r2SCAN gives intermetallic LiInSn4 (P4/mmm) a solar absorptance αs (flat surface) of 21 %, a localised surface plasmon Q factor (−ε1/ε2) for 250 nm light of 1.85, a spectral reflectance at 250 nm of 72 % and a visible light transmittance of a film 10 nm thick of 14 %.
r2SCAN predicts that YCu5Al7 (Imm2) has a solar absorptance αs (flat surface) of 36 %, a localised surface plasmon Q factor (−ε1/ε2) for 555 nm light of 0.13, a spectral reflectance at 555 nm of 62 %, a visible light transmittance of a film 10 nm thick of 14 %, a polarization contrast in reflectance at 555 nm of 2 points and a ratio of the second-largest to the largest principal plasma energy of 0.84.
r2SCAN predicts that intermetallic YMgCu4 (F-43m) has a solar absorptance αs (flat surface) of 33 %, a localised surface plasmon Q factor (−ε1/ε2) for 633 nm light of 0.87, a spectral reflectance at 633 nm of 69 %, a visible light transmittance of a film 10 nm thick of 34 %, a polarization contrast in reflectance at 633 nm of 0 points and a ⟨ε2^inter⟩ (λ = 800–2500 nm) of 51.3.
r2SCAN gives the strontium scandium palladium phosphide Sr2ScPd7P3 (I-4m2) a solar absorptance αs (flat surface) of 46 %, a localised surface plasmon Q factor (−ε1/ε2) for 633 nm light of 0.11, a spectral reflectance at 633 nm of 54 %, a visible light transmittance of a film 10 nm thick of 32 %, a polarization contrast in reflectance at 633 nm of 9 points and a ratio of the second-largest to the largest principal plasma energy of 1.
r2SCAN gives TiTeSe (P3m1) a solar absorptance αs (flat surface) of 57 % and a visible light transmittance of a film 200 nm thick of 0.0 %.
r2SCAN predicts that Sr2IrSiC6 (P-6m2) has a solar absorptance αs (flat surface) of 45 %, a localised surface plasmon Q factor (−ε1/ε2) for 633 nm light of 1.58, a spectral reflectance at 633 nm of 67 %, a visible light transmittance of a film 10 nm thick of 64 % and a polarization contrast in reflectance at 633 nm of 60 points.
r2SCAN predicts that the strontium aluminum silicide SrAl6Si4 (R-3c) has a solar absorptance αs (flat surface) of 20 %, a localised surface plasmon Q factor (−ε1/ε2) for 350 nm light of 1.32, a spectral reflectance at 350 nm of 74 %, a visible light transmittance of a film 10 nm thick of 10 %, a polarization contrast in reflectance at 350 nm of 3 points and a ratio of the second-largest to the largest principal plasma energy of 0.85.
r2SCAN predicts that CaAuAl (Pnma) has a solar absorptance αs (flat surface) of 37 %, a localised surface plasmon Q factor (−ε1/ε2) for 300 nm light of 0.31, a spectral reflectance at 300 nm of 39 % and a visible light transmittance of a film 10 nm thick of 31 %.
r2SCAN predicts that intermetallic MgAu2Sn2 (P-4m2) has a solar absorptance αs (flat surface) of 26 %, a localised surface plasmon Q factor (−ε1/ε2) for 555 nm light of 1.89, a spectral reflectance at 555 nm of 80 %, a visible light transmittance of a film 10 nm thick of 45 % and a polarization contrast in reflectance at 555 nm of 0 points.
r2SCAN+rVV10 predicts that intermetallic TiAuAl (P6_3/mmc) has a solar absorptance αs (flat surface) of 47 %, a localised surface plasmon Q factor (−ε1/ε2) for 633 nm light of 0.00, a spectral reflectance at 633 nm of 54 %, a visible light transmittance of a film 10 nm thick of 25 %, a polarization contrast in reflectance at 633 nm of 4 points and a ⟨ε2^inter⟩ (λ = 800–2500 nm) of 32.0.
r2SCAN predicts that intermetallic CaZn2 (Imma) has a solar absorptance αs (flat surface) of 32 %, a localised surface plasmon Q factor (−ε1/ε2) for 555 nm light of 0.77, a spectral reflectance at 555 nm of 68 %, a visible light transmittance of a film 10 nm thick of 26 %, a polarization contrast in reflectance at 555 nm of 10 points and a ratio of the second-largest to the largest principal plasma energy of 0.93.
PBEsol predicts that α-Na2MgPb (wavelength: 250, thickness: 10) has a solar absorptance αs (flat surface) of 43 %, a visible light transmittance of a film 10 nm thick of 26 %, a width of the energy window where the principal components of Re ε differ in sign of 0.00 eV and a polarization contrast in reflectance at 250 nm of 15 points.
r2SCAN+rVV10 gives HgCd (P6/mmm) a solar absorptance αs (flat surface) of 19 %, a localised surface plasmon Q factor (−ε1/ε2) for 633 nm light of 0.69 and a spectral reflectance at 633 nm of 69 %.
r2SCAN predicts that C14 SrMg2 has a solar absorptance αs (flat surface) of 24 %, a localised surface plasmon Q factor (−ε1/ε2) for 633 nm light of 2.14, a spectral reflectance at 633 nm of 80 %, a visible light transmittance of a film 10 nm thick of 47 % and a polarization contrast in reflectance at 633 nm of 4 points.
r2SCAN+rVV10 predicts that intermetallic MgPtBi (F-43m) has a solar absorptance αs (flat surface) of 45 % and an average 400–700 nm optical absorption per particle volume for a small spherical nanoparticle in water of 15.7 μm² per μm³.
r2SCAN predicts that Nb2C (Pnma) has a solar absorptance αs (flat surface) of 44 %, a localised surface plasmon Q factor (−ε1/ε2) for 633 nm light of 0.00, a spectral reflectance at 633 nm of 54 %, a visible light transmittance of a film 10 nm thick of 20 %, a polarization contrast in reflectance at 633 nm of 4 points and a ratio of the second-largest to the largest principal plasma energy of 0.86.